Formula & Symmetry & System & Functional & Remark & Magnetic moment [μB/atom] \\
\hline
TiVO₄(001) & P2₁/m, #11 & 17.9 Å film & HISS & - & 0.2 \\
BaMnP2Se8 & P-3 & (10-10) surface, 10.5 Å film & EV93 & - & 0.2 \\
Cs₂NaCrF₆(110) & Fm-3m, #225 & 6.1 Å film & r²SCAN+rVV10 & - & 0.3 \\
MgCe(110) & Pm-3m, #221 & 16.0 Å film & DFT (PBEsol) & doubtful & 0.5 \\
MnFe₂Ge(110) & Fm-3m, #225 & 4.0 Å film & r²SCAN+SOC & - & 2.3 \\
VMn₂Al₅(100) & I4/mmm, #139 & 3.8 Å film & DFT (r2SCAN) & - & 1.0 \\
TaMnPt₂(100) & I4/mmm, #139 & 3.9 Å film & hybrid DFT (HSE06) & - & 1.1 \\
ScU3Co6Ge2 & P3m1 & - & DFT (PBEsol) & - & 0.1 \\